Computed values

When NaBiTi2O6 (No. 99) is calculated with r²SCAN, the directional harmonic mean hole mass ⟨1/mh*⟩⁻¹ is 0.516 m_e.
When BaSrHf2O6 (No. 123) (ordered P4/mmm structure with 67% unlike-atom pairs) is calculated with r²SCAN (remark: doubtful: it includes the strain energy of another functional's geometry), the energy difference ΔE with respect to the P4/mmm arrangement having 33% dissimilar-atom pairs is 2.019 meV per atom.
We ran GGA-PBE on Ag2GaVTe4 (No. 82) and found that its largest local spin magnetic moment μ_spin is 1.774 Bohr magnetons.
When CoNi3Cu2Sn2 (No. 6) is calculated with GGA-PBE, the density of electronic states g(E) within roughly 0.2 eV on either side of the Fermi level is 0.721 states/eV per atom and the spin polarisation in the vicinity of the Fermi level is -18.39 %.
When CsRbSnF6 (No. 164) (ordered P-3m1 structure with 100% unlike-atom pairs) is calculated with SevenNet-l3i5+D3(BJ) (machine-learned potential), the B0 is 24 GPa.
We ran PBE0@PBE on Sn2Si3 (No. 8) and found that its calculated minimum direct band gap is 1.503 eV.
When MgY2Te4 (No. 187) (ε_biax = +1% in the (0001) plane) is calculated with GGA-PBE (remark: without LO-TO splitting), the highest-frequency Γ mode without LO–TO splitting is 243 1/cm.
When RuCu (No. 123) is calculated with PW91, the density of electronic states g(E) within roughly 0.2 eV on either side of the Fermi level is 1.378 states/eV per atom and the mean magnitude of the group velocity on the Fermi surface is 3.730 10⁵ m/s.
We ran GGA-PBEsol on Rb2TeO3 (No. 12) (ε_biax = -1% in the (010) plane) and found that its calculated band-gap energy is 3.51 eV.
When AgCrS2 (No. 160) (ε_biax = -2% in the (0001) plane) is calculated with GGA-PBEsol, the frequency of the lowest Γ-point optical mode (negative values denote imaginary frequencies) is 42.54 1/cm.
When Mn2CoCuSb2 (No. 115) (ε_biax = +1.5% in the (100) plane) is calculated with MACE-MPA-0 (machine-learned potential), the energy difference ΔE with respect to the unstrained lattice is 3.729 meV per atom and the average in-plane normal stress (+ tensile, − compressive) is 2.173 GPa.
We ran WC on a sheet of VS2 (keeping the TaS2 lattice) and found that its frequency of the lowest Γ-point optical mode (negative values denote imaginary frequencies) is 173.6 1/cm.
We ran PW91 on a sheet of ZrSeTe (remark: doubtful) and found that its conduction band minimum below the vacuum level is 5.31 eV.
When HfMoN2 (No. 58) (uniaxially strained by +1% along [010], zero transverse strain) is calculated with GGA-PBEsol, the density of electronic states g(E) within roughly 0.2 eV on either side of the Fermi level is 0.411 states/eV per atom, the energy difference ΔE with respect to the unstrained lattice is 2.257 meV per atom and the σ_uniaxial (tensile > 0) is 7.193 GPa.
When NaBiZr2O6 (No. 146) is calculated with r²SCAN, the electron band mass is 0.66 m_e.
We ran PBE+U on GdPd2Ga (Pnma) and found that its largest local spin magnetic moment μ_spin is 6.920 Bohr magnetons.
When IrCo3GeSi3 (R3) (+3% uniaxial strain along [11-20]) is calculated with r2SCANh (remark: doubtful: the step to a band edge, which was taken from another method's bands, may not hold here), the calculated minimum direct band gap is 0.368 eV.
We ran revPBE+D3 on RbKBrI (P4/mmm) and found that its calculated minimum direct band gap is 4.152 eV.
We ran GGA-PBE on L10 FePd (No. 123) (spin-unpolarized) and found that its density of electronic states g(E) within roughly 0.4 eV on either side of the Fermi level is 2.198 states/eV per atom.
When Lu2ScNb (No. 25) (keeping the Y2ScNb lattice) is calculated with LAK, the density of electronic states g(E) within roughly 0.2 eV on either side of the Fermi level is 0.979 states/eV per atom and the mean magnitude of the group velocity on the Fermi surface is 2.398 10⁵ m/s.
We ran GGA-PBE on VMoGe4 (No. 11) (uniaxially strained by -3% along [100]) and found that its density of electronic states g(E) within roughly 0.4 eV on either side of the Fermi level is 0.462 states/eV per atom, its energy difference ΔE with respect to the unstrained lattice is 9.396 meV per atom and its σ_uniaxial (tensile > 0) is -6.404 GPa.
We ran GGA-PBE on Ta2Ru2CN3 (No. 12) and found that its calculated band-gap energy is 0.00 eV.
When Ni2GeSi (No. 26) is calculated with GGA-PBEsol, the density of electronic states g(E) within roughly 0.2 eV on either side of the Fermi level is 0.282 states/eV per atom.
When PbGe2SiO8 (No. 35) is calculated with GGA-PBEsol, the density ρ is 6.982 g/cm3, the average distance from each atom to its closest neighbor is 1.861 Å, the a is 6.284 Å, the length of lattice vector b is 6.460 Å, the lattice parameter c is 5.958 Å and the average Pb-site bond length (6 nearest neighbors) is 2.109 Å.